DFT results

Within HSE06-D3(BJ)//r2SCAN+rVV10, the etch step (*O)3SiF + NH3(g) → (*O)2SiF(NH2) + *OH (NH3 breaking the Si-O back bond) on a-SiO₂ (4.1 OH/nm²) (at the Si that starts bonded to F at 1.58, O at 1.60, O at 1.61 and O at 1.63 Å, whose 1.61 Å bond breaks, 1.45 nm² cell) (remark: r2SCAN+rVV10 missed its lab check on barriers; a higher saddle may lie on the way; one patch of a glass that a learned potential made; one site of one small amorphous model; the reference surface relaxed to a lower form; the surface is metastable, as it has a lower form) is found to have a reaction barrier measured from the adsorbed initial state of 1.08 eV, a TS energy relative to isolated reactants of 0.41 eV and a reverse activation barrier of 1.16 eV.